{"formula": "As on In's site near the interface of HfO2 on In-terminated InAs(001)", "case": "0.9 Å into the InAs from interface 2, the lower cation-terminated (001) face of InAs against HfO2, at a site bonded to 2 As + 2 O", "xc": "hybrid DFT (HSE06)", "remark": "one site in one model; shallow levels aren't counted", "stable charge state across the InAs band gap [e]": 2}